Computed values

When MgPt3 (Cmmm) is calculated with r2SCAN, the real part of the dielectric function at 633 nm is -11 and the imaginary part of the dielectric function at 633 nm is 14.
When NiPt<sub>3</sub>Cu<sub>4</sub> (Immm) is calculated with r2SCAN, the electron occupation of the 3d subshell per nickel atom is 8.7, the mean energy of the filled nickel 3d states measured from the Fermi level is -2.10 eV, the electron occupation of the 5d subshell per platinum atom is 9.2, the mean energy of the filled platinum 5d states measured from the Fermi level is -3.33 eV, the electron occupation of the 3d subshell per copper atom is 9.8 and the mean energy of the filled copper 3d states measured from the Fermi level is -2.63 eV.
We ran r2SCAN on Sc<sub>2</sub>Ni<sub>3</sub>Ge<sub>4</sub> (Cmce) and found that its average Sc Bader charge is 1.54 e, its average Ni Bader charge is -0.40 e and its average Ge Bader charge is -0.47 e.
When VMo4 (R-3m) is calculated with r2SCAN, the real part of the dielectric function at 633 nm is -0.70 and the imaginary part of the dielectric function at 633 nm is 30.
When SrNi<sub>4</sub>P<sub>2</sub> (Cmmm) is calculated with r2SCAN, the reflectance at 450 nm is 48 %, the reflectance at 550 nm is 52 %, the reflectance at 633 nm is 53 % and the reflectance at 650 nm is 54 %.
We ran HSE06 on Ac<sub>3</sub>Ni<sub>2</sub>ScO<sub>9</sub> (P-3m1) and found that its calculated band gap E<sub>g</sub> is 0.00 eV.
We ran r2SCAN on PbPtO2 (Imma) and found that its bulk-to-shear modulus ratio is 4.56, its longitudinal sound velocity v<sub>L</sub> is 3.39 km s⁻¹, its speed of sound (transverse waves) is 1.40 km s⁻¹, its Debye-averaged speed of sound is 1.58 km s⁻¹, its T<sub>Debye</sub> is 189 K and its minimum phonon thermal conductivity is 0.56 W/(m·K).
We ran r2SCAN+rVV10 on Rb2Pb2BiSb (P3m1) and found that its bismuth electric field gradient (V<sub>zz</sub>) is -23.9 ×10²¹ V/m², its EFG asymmetry parameter η at the Bi site is 0.00, its abs(C<sub>Q</sub>) for Bi is 244 MHz, its highest NQR transition frequency for Bi is 40.6 MHz, its antimony electric field gradient (V<sub>zz</sub>) is -15.9 ×10²¹ V/m² and its EFG asymmetry parameter η at the Sb site is 0.00.
When Nb<sub>3</sub>AlN (Cmcm) is calculated with r2SCAN, the electronic density of states at the Fermi level N(E<sub>F</sub>) is 0.49 per eV per atom.
We ran HSE06 on RbPbAs (P6<sub>3</sub>mc) and found that its calculated band gap E<sub>g</sub> is 0.66 eV.
When Ag<sub>2</sub>MgGeO<sub>4</sub> (I-4) is calculated with r2SCAN, the bulk modulus is 103 GPa.
We ran r2SCAN on Sc2Rh3Si (R-3m) and found that its scandium electric field gradient (V<sub>zz</sub>) is 0.95 ×10²¹ V/m², its EFG asymmetry parameter η at the Sc site is 0.00, its abs(C<sub>Q</sub>) for Sc is 5.05 MHz, its highest NQR transition frequency for Sc is 1.08 MHz, its rhodium electric field gradient (V<sub>zz</sub>) is 11.0 ×10²¹ V/m² and its EFG asymmetry parameter η at the Rh site is 0.91.